Computed values

| formula | symmetry | functional | result |
|---|---|---|---|
| GaHgIO₆ | No. 149 | HSE06 | calculated band gap 1.97 eV |
| HfCdRb₂O₄ | No. 10 | r2SCAN | mass per unit volume 6.90 g/cm3; energy above the lowest-energy combination of other phases 67 meV per atom; atomization energy per atom 4.81 eV/atom |
| CuKrI | No. 129 | r2SCAN | ε_inf 3.48 |
| LaAgPb | P-62m | r2SCAN | mean atomic volume 27.6 Å3/atom |